DFT results

HSE06-D3//r2SCAN+rVV10 predicts that benzene adsorbed on bare Si(100), with buckled dimers (p(2×2)) (intact molecule, surface coverage 0.85 nm^-2) (remark: the same calculation in r2SCAN+rVV10 missed its lab check) has an electronic adsorption energy ΔE_ads, exothermic negative of -1.82 eV.
rev-vdW-DF2//r2SCAN+rVV10 predicts that trimethyl(pyrrolidino)silane adsorbed on amorphous Si2N2O with 1.7 NH2, 3.4 OH and 3.4 NH per nm² (intact molecule, surface coverage 0.85 nm^-2) (remark: not checked against measurements; one small patch, and a learned potential made the glass; the surface is metastable, as it has a lower form) has an electronic adsorption energy ΔE_ads, exothermic negative of -0.86 eV.
RPBE-D3//r2SCAN+rVV10 predicts that CoCp2 adsorbed on fluorinated wurtzite ZnO(10-10), with 11.9 F per nm² (intact molecule, surface coverage 0.75 nm^-2) (remark: not checked against measurements; a self-trapped state could be lower; the gap nearly closes, so it's sensitive to the cell and method; the surface is metastable, as it has a lower form) has an electronic adsorption energy ΔE_ads, exothermic negative of -2.13 eV.
RPA@PBEsol//r2SCAN+rVV10 gives acetic acid adsorbed on α-cristobalite SiO2(101) with 2.4 OSiMe3 and 2.4 OH per nm² (intact molecule, surface coverage 0.61 nm^-2) (remark: not checked against measurements; distant slab atoms move, so it may depend on the cell's size; one of several forms of this termination; at best metastable, as a reacted form is lower in r2SCAN+rVV10) an electronic adsorption energy ΔE_ads, exothermic negative of -0.62 eV.
RPBE//rev-vdW-DF2 gives Si2H6 adsorbed on Mo(110) precovered with 5.3 Br per nm² (1.12 nm² cell) (remark: the same calculation in rev-vdW-DF2 missed its lab check on clean surfaces; an adsorbed state may be short-lived; only a state on top of the layer, and a chemisorbed one may have been missed; it may split as it lands) an adsorbate binding energy (negative = attractive) of 0.21 eV.
rev-vdW-DF2//r2SCAN+rVV10 predicts that RuCp2 adsorbed on bare rutile SnO2(110) (intact molecule, surface coverage 0.78 nm^-2) (remark: not checked against measurements; depends on the slab's thickness) has an electronic adsorption energy ΔE_ads, exothermic negative of -1.07 eV.
RPBE//rev-vdW-DF2 gives Al(CH3)3 adsorbed on the Cu (111) facet (remark: the same calculation in rev-vdW-DF2 missed its lab check) an adsorbate binding energy (negative = attractive) of 0.27 eV and a formation energy relative to Al(s), CH4(g) and H2(g) of 2.37 eV.
RPBE//rev-vdW-DF2 predicts that adsorbed SiH2Cl2 on Si-terminated C54-TiSi2(111) (remark: the same calculation in rev-vdW-DF2 missed its lab check; some starts fell apart, so it may be short-lived) has an adsorbate binding energy (negative = attractive) of 0.35 eV and a formation energy (gas-phase references: HCl, SiH4, H2) of -1.07 eV.
optB88-vdW//rev-vdW-DF2 gives Al(CH3CH(CH2)CH3)3 adspecies on the (110) surface of Al/Co-terminated CoAl (remark: the same calculation in rev-vdW-DF2 missed its lab check; some starts fell apart, so it may be short-lived) an adsorbate binding energy (negative = attractive) of -1.87 eV and a formation energy relative to Al(s), CH4(g) and H2(g) of 5.71 eV.
ωB97M-V//r2SCAN+rVV10 predicts that N,N'-diisopropylacetamidine adsorbed on hydroxylated α-Al2O3(0001), with 15.3 bridging OH per nm² (intact molecule, surface coverage 0.73 nm^-2) (remark: not checked against measurements) has an electronic adsorption energy ΔE_ads, exothermic negative of -0.99 eV.
rev-vdW-DF2//r2SCAN+rVV10 gives adsorbed H2O on 4H-SiC(0001):H with every surface Si site bearing one H (intact molecule, surface coverage 1.02 nm^-2) (remark: not checked against measurements) an electronic adsorption energy ΔE_ads, exothermic negative of -0.09 eV.
RPA+rSE@PBEsol//r2SCAN+rVV10 predicts that HF/fluorinated β-Ga2O3(010) (F_t 2.9 nm⁻², F_br 8.7 nm⁻²) (intact molecule, surface coverage 0.73 nm^-2) (remark: not checked against measurements; the surface is metastable, as it has a lower form) has an electronic adsorption energy ΔE_ads, exothermic negative of -1.22 eV.
r2SCAN+rVV10//rev-vdW-DF2 predicts that Rh(CH2CHCH2)3 on the (111) surface of rhodium precovered with 1.9 CH2CHCH2 species per nm² (surface cell area 1.57 nm²) (remark: the same calculation in rev-vdW-DF2 missed its lab check on clean surfaces; the slab's lower magnetic state isn't used) has an adsorbate binding energy (negative = attractive) of -1.41 eV.
r2SCAN+rVV10 predicts that Pt(MeCp)Me3 adsorbed on a free monolayer of MoS2 (intact molecule, surface coverage 0.72 nm^-2) (remark: not checked against measurements) has an electronic adsorption energy ΔE_ads, exothermic negative of -0.56 eV.
r2SCAN+rVV10 predicts that CO on the unhydroxylated, clean rutile TiO2(110) slab (intact molecule, surface coverage 0.87 nm^-2) (remark: depends on the slab's thickness) has an electronic adsorption energy ΔE_ads, exothermic negative of -0.57 eV.
rev-vdW-DF2 predicts that Si(CH3)3N(CH3)2(ads) on clean Al(111) (intact molecule, surface coverage 0.91 nm^-2) (remark: the same calculation in r2SCAN+rVV10 missed its lab check) has an electronic adsorption energy ΔE_ads, exothermic negative of -0.70 eV.